DFT results

| crystal | space group | case | functional | remark | result |
|---|---|---|---|---|---|
| orthorhombic Er3Ni2Bi3 | Imm2 | (010) face | RPBE | - | adsorption energy of C by RPBE 3.57 eV; adsorption energy of CH3 by RPBE 0.33 eV; adsorption energy of C less that of CH3 by RPBE 3.24 eV |
| hexagonal HfOsP | P-62m | - | r2SCAN | - | net magnetic moment 0.00 μB per atom |
| trigonal Li2CaO2 | P-3m1 | - | an optimally tuned hybrid (PBE-based) | - | calculated excess of the least direct gap over the band gap, by the optimally tuned hybrid 0.21 eV; tuned share of exact exchange at short range 31.4 %; spread of the Wannier function that it's tuned on 1.04 Å² |
| silicon doped with 4×10¹³ cm⁻³ of aluminum at a strain of +0.33% | - | - | effective-mass theory with HSE06 parameters and dopant level, in ionisation statistics | - | freeze-out temperature 57.0 K |
| monoclinic SbPO4 | P21/m | - | BEEF-vdW | - | formation energy -1.87 eV per atom |
| SrMgH4 | Cmc21 | - | r2SCAN | - | density 2.59 g/cm³; energy above competing phases -6 meV/atom; cohesive energy 2.63 eV/atom |
| rhombohedral KPa4Sb5 | R-3m | - | PBE | - | volume 31.9 Å³ per atom |
| monoclinic Na4Zn3Sb2O10 | Cm | - | r2SCAN | - | net magnetic moment 0.00 μB per atom |
| trigonal Ce2Hf4W9Re3 | P-3m1 | (0001) face | PBE | - | work function 2.63 eV |
| NaLaTi2O6 | P21/m | compare: structure | RPBE | - | band gap in RPBE 2.41 eV |
| TiNbSi3Sb | Cmcm | - | r2SCAN | - | net magnetic moment 0.00 μB per atom |
| monoclinic Tl2TaOF5 | Cm | - | r²SCAN+rVV10 | - | hole self-trapping energy 1.08 eV; depth of the self-trapped hole's level 2.88 eV; hole hopping barrier 0.58 eV |
| HF with trifluoroacetic acid, 280 °C, 3000 Pa | - | - | B3LYP-D3(BJ) saddle energies with OrbMol vibrations in Eyring rates | the pressure is the additive's, beside 1,000 Pa of HF | helper's share of the nitride's rate 0.78; log10 of the nitride's etch rate in nm/min -1.95; log10 of the selectivity for nitride 3.14 |
| hexagonal perovskite Ba5Nb4O15 | - | - | r2SCAN | - | formation energy -3.21 eV per atom |
| (111)-oriented rhodium surface | - | - | VASP (RPBE) | - | d-band centre -1.76 eV; lowest exchange energy with the second layer 0.00 eV; height of OH above the scaling line 0.00 eV; overpotential of oxygen reduction 1.18 V |
| orthorhombic NbVO2F6 | Amm2 | - | r²SCAN+rVV10 | - | formation energy -3.08 eV per atom |
| 20 µm of 3C-AlGa3N4, doped to 2e15 cm⁻³ | - | - | PBEsol | - | energy above the binaries 11.9 meV per atom |
| orthorhombic LiI·H2O | Imma | - | r2SCAN | - | calculated band gap 4.26 eV |
| cubic AcAlO3 | Pm-3m | compare: mixture | PBE against the same mixture | - | energy in PBE above the mixture of its competing phases -70 meV per atom |
| rhombohedral KLaO2 | R-3m | - | r2SCAN | - | binding energy of a hydrogen-like donor 81.82 meV; orbital radius of a hydrogen-like donor 5.5 Å; static permittivity that screens a point charge 16.9 |
| 475 °C-annealed GaP with a GaAs content of 25% and beryllium doping of 10^17.25 cm⁻³ (growth conditions: 600 °C, anion share 0.5, 10^−1 bar hydrogen) | - | - | VASP (PBEsol with hybrid band edges) | - | log10 of the holes per cm³ 17.22; acceptor level 0.0345 eV; log10 of the compensating charge per cm³ 12.75; supersaturation -0.491 eV |
| tetragonal CsRh2As2 | I4/mmm | - | PBE | - | density 6.62 g/cm³; cohesive energy 4.24 eV/atom; states at Fermi level 0.32 per eV per atom |
| hexagonal BaAgBi | P63/mmc | - | PBE | - | formation energy -0.68 eV per atom |
| GaSb grown at 700 °C (anion share 0.5) with Zn at a doping level of 10^20.7 cm⁻³ | - | - | Our DFT code (r²SCAN) | - | log10 of the holes per cm³ 20.70; acceptor level 0.0106 eV; log10 of the solubility per cm³ 20.72 |